Simulation summary

LDA run on LiCoCl3 [Cmc21], spins alternating (001) planes finished: largest on-site spin moment = 2.358 μB
PET-OMAD-S (machine-learned potential) run on NbMo [C2/m, no. 12] (remark: without LO-TO splitting) finished: ω_max(Γ) = 241 cm^-1
PBEsol+U run on Gd3O [P6322, no. 182] finished: electronic density of states near the Fermi level (within about 0.2 eV) = 0.858 states/eV per atom, spin polarisation near the Fermi level = -22.57 %, largest on-site spin moment = 7.089 μB
HSE run on CuSnBi2 [I-42d, no. 122] finished: electronic density of states near the Fermi level (within about 0.2 eV) = 0.467 states/eV per atom
GFN1-xTB (tight binding) run on Si3C4 [C2/m, no. 12] finished: electron effective mass m* = 0.65 m_e
SevenNet-l3i5 (machine-learned potential) run on HfZr2Pt2NiAl3 [Cm, no. 8] finished: V/N = 17.2 A^3/atom
r2SCAN+D4 run on C6H3F3 [C2/c, no. 15], under an applied pressure of 4.5 GPa finished: electron effective mass m* = 2.94 m_e
vdW-DF run on Cs2PtTe2 [Immm, no. 71] finished: calculated E_g = 0.96 eV